Calculated properties

| Compound | Symmetry | Case | Functional | Remark | Energy of formation [eV] |
|---|---|---|---|---|---|
| Zr₄RhGa | I422 | Oᵢ⁰, pure-element reservoirs, 24-atom supercell | r2SCAN+D3(BJ) | - | -4.73 |
| BaPtZn3 | I4mm | neutral Pt vacancy, 25-atom cell, from the pure elements | vdW-DF2 | doubtful: it includes the strain energy of another functional's geometry | 2.42 |
| Ba₂Ag₄BiAs₃ | P-4m2 | V_Ag⁰ (site 1 of 3), pure-element reservoirs, 30-atom supercell | r2SCAN+SOC | doubtful: it includes the strain energy of another functional's geometry | 0.66 |
| Mo₇Ag | P4/mmm | Bᵢ⁰, Ag-rich limit, 32-atom supercell | PBEsol | - | 0.89 |
| LaCuGa | P31m | V_Cu⁰ (next to 3 Ga and 6 La), pure-element reservoirs, 27-atom supercell | r2SCAN | - | 0.09 |
| In₃Ga₂Al₂As₇ | P1 | As_Ga⁰ (site 2 of 2), pure-element reservoirs, 28-atom supercell | PBEsol | - | 1.86 |
| In₅AlSb₆ | P-4m2 | V_Sb⁰ (site 3 of 3), pure-element reservoirs, 24-atom supercell | LDA | doubtful: it includes the strain energy of another functional's geometry | 2.67 |
| Nb₂NiAl₃ | P6₃/mmc | Al_Nb⁰, pure-element reservoirs, 36-atom supercell | HSE06 | doubtful: it includes the strain energy of another functional's geometry | 1.56 |